{"compound": "Ti9PtO20", "space_group": "P21212, orthorhombic", "method": "r²SCAN", "volume [Å³/atom]": 10.3}
{"compound": "Ti3Ca2Ge4", "space_group": "P21/c, monoclinic", "method": "GGA-PBEsol", "shear modulus [GPa]": 61, "Young's modulus [GPa]": 150}
{"compound": "SrZnO2 (strontium zincate)", "space_group": "Pnma, orthorhombic", "system": "(101) surface", "method": "r²SCAN", "remark": "on (101), next to O and Sr", "barrier to splitting gaseous H2 in the try's functional [eV]": 0.25, "barrier to splitting adsorbed H2 in the try's functional [eV]": 0.35, "transition-state energy for splitting H2 in the try's functional [eV]": 0.25, "energy of H2's fragments side by side in the try's functional [eV]": 0.18}
{"compound": "KAgSe", "space_group": "P63/mmc", "observed": "KAgSe (PbFCl type, P4/nmm): density = 4.84 g/cm³ (X-ray density, X-ray diffraction)", "method": "r2SCAN+rVV10", "density [g/cm³]": 4.73, "energy above competing phases [meV/atom]": -20, "cohesive energy [eV/atom]": 3.07}
{"compound": "BiSbS3", "space_group": "R3m, rhombohedral", "method": "r2SCAN+rVV10", "volume [Å³/atom]": 25.3}
{"compound": "Na2GeTeO6", "space_group": "R3, rhombohedral", "method": "r²SCAN", "net moment [μB/atom]": 0.00}
{"compound": "HgTa2C", "space_group": "P63/mmc, hexagonal", "method": "r2SCAN+rVV10", "volume [Å³/atom]": 15.2}
{"compound": "Bi6Zn2Te4Se2S5", "space_group": "P3m1", "method": "r2SCAN+rVV10", "net moment [μB/atom]": 0.00}